amorphous InGaZnO4 of low density (5.53 g/cm³), O atom (bonded to 1 In, 1 Ga and 2 Zn; 3.21 Å from the defect) at an O vacancy holding two H (charge 0; as two H on metals; the missing O was bonded to 4 In; nearest metals In at 2.1 Å, In at 2.3 Å, In at 2.3 Å, In at 2.5 Å and Zn at 3.5 Å) by DFT-r2SCAN (remark: not checked against measurements; a learned potential made the glass; the structure isn't a minimum in HSE06; with the core hole its sign may differ) => initial-state oxygen 1s core-electron binding energy minus its mean value in the film without defects -0.15 eV, initial-state O 1s core-level shift (CLS) from the same atom's binding energy in the pristine structure 0.13 eV